Calculated properties

## pristine W(110), HfCl4 adsorbed on a full inhibitor layer of (dimethylamino)dimethyl(octyl)silane (bound by SiMe2(nOct)(NMe2) → SiC11H26N* + CH3*; 1.3 per nm²), less one molecule per cell,, supercell area of 1.48 nm²
transition-state theory on rev-vdW-DF2//r2SCAN+rVV10 results
remark: not checked against measurements; with estimated vibrations
Arrhenius activation energy of molecular desorption (250 °C): 2.17 eV
log10 of the rate constant of molecular desorption in s⁻¹ (150 °C): -7.6
log10 of the rate constant of molecular desorption in s⁻¹ (250 °C): -2.6
log10 of the rate constant of molecular desorption in s⁻¹ (350 °C): 0.7

## amorphous SiO2 with 4.1 OH/nm², SiH3Cl adsorbed, supercell area of 1.45 nm²
transition-state theory on r2SCAN+rVV10 results
remark: not checked against measurements; one patch of a glass that a learned potential made; the slab has a lower form
Arrhenius activation energy of molecular desorption (250 °C): 0.43 eV
log10 of the prefactor of molecular desorption in s⁻¹ (250 °C): 15.2
log10 of the rate constant of molecular desorption in s⁻¹ (150 °C): 10.0
log10 of the rate constant of molecular desorption in s⁻¹ (250 °C): 11.0
log10 of the rate constant of molecular desorption in s⁻¹ (350 °C): 11.7
log10 of the rate constant of molecular desorption in s⁻¹ (450 °C): 12.1

## a-Si3N4 with 4.3 NH2/nm² and 4.3 NH/nm², (benzene)(1,3-cyclohexadiene)ruthenium adsorbed, supercell area of 1.16 nm²
transition-state theory on optB88-vdW//r2SCAN+rVV10 results
remark: not checked against measurements; one patch of a glass that a learned potential made; the slab has a lower form
Arrhenius activation energy of molecular desorption (250 °C): 0.93 eV
log10 of the rate constant of molecular desorption in s⁻¹ (150 °C): 6.9
log10 of the rate constant of molecular desorption in s⁻¹ (250 °C): 9.0
log10 of the rate constant of molecular desorption in s⁻¹ (350 °C): 10.5
log10 of the rate constant of molecular desorption in s⁻¹ (450 °C): 11.5

## amorphous Al2O3 with 7.2 OH per nm², Mo(CO)6 adsorbed on a full inhibitor layer of benzotriazole (bound by benzotriazole + OH* → C6H4N3* + H2O; 3.6 per nm²), less one molecule per cell,, 1.11 nm² cell
transition-state theory on ωB97M-V//r2SCAN+rVV10 results
remark: not checked against measurements; one patch of a glass that a learned potential made; the slab has a lower form; with estimated vibrations
Arrhenius activation energy of molecular desorption (250 °C): 0.66 eV
log10 of the rate constant of molecular desorption in s⁻¹ (150 °C): 8.6
log10 of the rate constant of molecular desorption in s⁻¹ (250 °C): 10.1
log10 of the rate constant of molecular desorption in s⁻¹ (350 °C): 11.1

## Ru(0001) with 1 ML of H in fcc hollow sites, MoO2Cl2 adsorbed, supercell area of 1.01 nm²
transition-state theory on r2SCAN+rVV10 results
remark: not checked against measurements; another reaction may be faster
Arrhenius activation energy of molecular desorption (250 °C): 0.37 eV
log10 of the prefactor of molecular desorption in s⁻¹ (250 °C): 16.2
log10 of the rate constant of molecular desorption in s⁻¹ (150 °C): 11.8
log10 of the rate constant of molecular desorption in s⁻¹ (250 °C): 12.6